Simulation summary

We ran r2SCAN+rVV10 on a free-standing (101) slab of tetragonal (P42/nmc) ZrO2 with 5 cation layers (indices referred to a 3.6 × 3.6 × 5.2 Å cell, 1 O adsorbed as peroxide per 45 Å² surface cell on each side) (remark: not checked against measurements) and found that its surface stress along the cell's 7.19 Å edge (positive if tensile) is 2.60 N/m, its surface stress perpendicular to the cell's 7.19 Å edge (positive if tensile) is 3.53 N/m and its magnitude of the shear surface stress along the cell's 7.19 Å edge is 0.41 N/m.